According to DFT-PBEsol, MnNi5P (P4/mmm) has a density of states within about 0.2 eV of the Fermi level of 0.424 states/eV per atom, a spin polarisation near the Fermi level of 60.69 %, a largest spin moment on one atom of 3.323 μB, a magnetocrystalline anisotropy (positive for an easy axis) of -0.008 meV/atom, a magnetocrystalline anisotropy per volume (positive for an easy axis) of -0.118 MJ/m³ and an orbital moment of the most magnetic element of 0.013 μB. At the EV93 level, PtCo₂CuRuAl₅ (Cm) (uniaxial ε_[010] = +3%, ε⊥ = 0) shows a density of states within about 0.2 eV of the Fermi level of 0.638 states/eV per atom. At the OFR2 level, InRu₂P (Cmcm) shows a density of states within about 0.2 eV of the Fermi level of 0.493 states/eV per atom. According to hybrid DFT (HSE06), CsBr₃ (R3̄m) has a theoretical band gap of 3.39 eV.